Computed values

compound, case, theory, remark, quadrupole coupling C_Q of ¹⁷O [MHz]
low-density a-InGaZnO4 model with ρ = 5.24 g·cm⁻³, "O atom (bonded to 1 In and 2 Zn; 3.60 Å from the defect) at an O vacancy (charge 0; the missing O was bonded to 1 Ga and 3 Zn; nearest metals Ga at 1.6 Å, Zn at 1.7 Å, Zn at 2.5 Å, Zn at 2.6 Å and Zn at 3.7 Å)", HSE06 on r2SCAN geometries, such values missed their lab check; a learned potential made the glass, 3.95